Computed values

Brittle cleavage along a (111) sheet of S solutes occupying Si lattice sites in cubic silicon [Fd-3m] (sulfur sheet concentration 1.95/nm², equivalent to 1 in every 4 primitive planar cells, neutral supercell, split at an interlayer distance of 2.36 Å) was studied in r2SCAN meta-GGA (remark: on a k-mesh that may miss the band edges), where its theoretical energy gap E_g with the separation across the cleavage plane rigidly increased by 0.25 Å equals 0.67 eV, its theoretical energy gap E_g with the separation across the cleavage plane rigidly increased by 0.45 Å equals 0.54 eV, its theoretical energy gap E_g with the separation across the cleavage plane rigidly increased by 0.54 Å equals 0.48 eV, its theoretical energy gap E_g with the separation across the cleavage plane rigidly increased by 0.65 Å equals 0.40 eV, its theoretical energy gap E_g with the separation across the cleavage plane rigidly increased by 0.9 Å equals 0.20 eV and its theoretical energy gap E_g with the separation across the cleavage plane rigidly increased by 1.4 Å equals 0.00 eV.